Compound  System  Method  Remark  D(0 K) [eV]
gas-phase dissociation TiCl3(OAc)⁺ → TiCl3 + OAc⁺ (rearranged)  -  ωB97M-V//ωB97X-D3(BJ)  not checked against measurements  1.29
gas-phase dissociation IrCp(py)⁺ (rearranged) → IrCp + pyridine⁺  py: pyridine  ωB97M-V//ωB97X-D3(BJ)  not checked against measurements  5.95